Q: What does RPBE//rev-vdW-DF2 give for the elementary step CH<sub>3</sub>CH* + O* → CH<sub>3</sub>C* + OH* on Co(0001)?
A: The activation barrier from the separately adsorbed reactants is 1.13 eV.

Task: estimate the harmonic transition-state theory on RPBE//rev-vdW-DF2 result for the reaction CHOH* → COH* + H* on Si-terminated tetragonal WSi2(112).
Answer: log10 of the backward rate constant in s⁻¹ (300 °C, per site at unit coverages) 3.2